Computed values

Al2GeS (I-42d, #122) was studied in HSE06, where its atomic volume equals 21.9 Å3/atom.

Tl2MnSnTe4 (I-42m) was studied in r2SCAN+rVV10, where its total magnetic moment per atom equals 0.00 Bohr magnetons per atom.

Within r2SCAN+rVV10, Nb2PdS6 (niobium palladium sulfide) (C2/m, #12) is found to have a total magnetic moment per atom of 0.00 Bohr magnetons per atom.

Within r2SCAN, hexagonal calcium monoaluminate is found to have a formation enthalpy of -3.31 eV/atom. Experimentally, CaAl2O4 (P21/c) has a formation enthalpy of -2321.3 kJ/mol (298 K).